Crystal	Space group	Case	Method	Remark	Result
monoclinic ZrO$_2$	-	C–H defect pair (C$_\text{O}$–H$_\text{i}$)	r2SCAN	C_O–H_i(+5) may not be converged; the host may rearrange around C_O(+4)	E$_{bind}$ for (C$_\text{O}$-H$_\text{i}$) (q = +5) from C$_\text{O}$ (q = +4) + H$_\text{i}$ (q = +1) (positive means attraction) -0.28 eV
α-Al$_2$O$_3$	R$\bar{3}$c	C–Ga defect pair (CAl–GaAl)	HSE06	-	E$_{bind}$ for Fermi energy at the valence band edge (positive means attraction) 0.05 eV; E$_{bind}$ for Fermi energy at mid-gap (positive means attraction) 0.17 eV; E$_{bind}$ for neutral defects (positive means attraction) 0.15 eV
ordered Hf$_{0.5}$Zr$_{0.5}$O$_2$	Pc	Ga–Ga defect pair (GaHf–GaHf), modeled as an ordered alloy	r2SCAN	the host may rearrange around Ga_Hf–Ga_Hf(0)	E$_{bind}$ for (Ga$_\text{Hf}$-Ga$_\text{Hf}$) (q = 0) from Ga$_\text{Hf}$ (q = 0) + Ga$_\text{Hf}$ (q = 0) (positive means attraction) 1.19 eV
polar orthorhombic HfO$_2$	Pca2$_1$	Sc–Sr defect pair (ScHf–SrHf)	r2SCAN	-	E$_{bind}$ for (Sc$_\text{Hf}$-Sr$_\text{Hf}$) (q = 0) from Sc$_\text{Hf}$ (q = 0) + Sr$_\text{Hf}$ (q = 0) (positive means attraction) 0.69 eV; E$_{bind}$ for (Sc$_\text{Hf}$-Sr$_\text{Hf}$) (q = -1) from Sc$_\text{Hf}$ (q = -1) + Sr$_\text{Hf}$ (q = 0) (positive means attraction) 0.57 eV; E$_{bind}$ for (Sc$_\text{Hf}$-Sr$_\text{Hf}$) (q = -3) from Sc$_\text{Hf}$ (q = -1) + Sr$_\text{Hf}$ (q = -2) (positive means attraction) -0.29 eV
low quartz (SiO$_2$)	-	F–F defect pair (F$_\text{i}$–F$_\text{i}$)	HSE06	the host may rearrange around F_i–F_i(0); F_i can rearrange into a lower defect	E$_{bind}$ for (F$_\text{i}$-F$_\text{i}$) (q = 0) from F$_\text{i}$ (q = 0) + F$_\text{i}$ (q = 0) (positive means attraction) 2.23 eV
wurtzite GaN	-	Mg–vacancy defect pair (MgGa–VGa)	HSE06	the host may rearrange around Mg_Ga–v_Ga(0); Mg_Ga–v_Ga can rearrange into a lower defect	E$_{bind}$ for (Mg$_\text{Ga}$-V$_\text{Ga}$) (q = 0) from Mg$_\text{Ga}$ (q = -1) + V$_\text{Ga}$ (q = +1) (positive means attraction) 0.52 eV